Simulation summary

| formula | theory | decadic logarithm of the forward rate coefficient in s⁻¹ at 200 °C | decadic logarithm of the forward rate coefficient in s⁻¹ at 300 °C | decadic logarithm of the forward rate coefficient in s⁻¹ at 400 °C | log10 of the reverse reaction rate per site in s⁻¹ at unit coverages and 300 °C |
|---|---|---|---|---|---|
| CH2* + OH* formation from CH2OH* on the (10-11) plane of ε-TaN with a terminating N layer | harmonic transition-state theory on RPBE//rev-vdW-DF2 | 9.3 | 10.0 | 10.5 | -8.8 |